First-principles data

ωB97M-V/SMD//B3LYP-D4 with no outer waters predicts that [Fe(C₄H₄O₆)(OH)(H₂O)₃]− in water (distorted trigonal bipyramidal, quintet, ligand bound by 1 carboxyl O, protonated at alcohol O ×2; ligand, in any protonation state: L-tartrate) has a Wiberg bond index (WBI) for Fe–O(carboxyl) of 0.21, a WBO(Fe–OH) of 0.40, a WBI_min(Fe–OH2) of 0.13 and a highest Wiberg bond index (WBI) between Fe and a coordinated water molecule of 0.16.